IrAgCuAl (No. 216) by DFT-LDA → elastic constant C44 111.5 GPa, Poisson's ratio (Hill average) 0.417